{"formula": "amorphous InGaZnO4", "case": "Zn atom (bonded to 4 O; to 5 O without the defect; 3.88 Å from the defect) at an O vacancy (charge +2; the missing O was bonded to 1 In, 1 Ga and 1 Zn; nearest metals In at 2.2 Å, Ga at 2.4 Å, Zn at 2.7 Å, Zn at 2.8 Å and In at 3.2 Å)", "xc": "r2SCAN", "remark": "such values missed their lab check; a learned potential made the glass", "⁶⁷Zn quadrupole coupling C_Q (eQV_zz/h) [MHz]": 31.6, "electric field gradient asymmetry parameter": 0.36}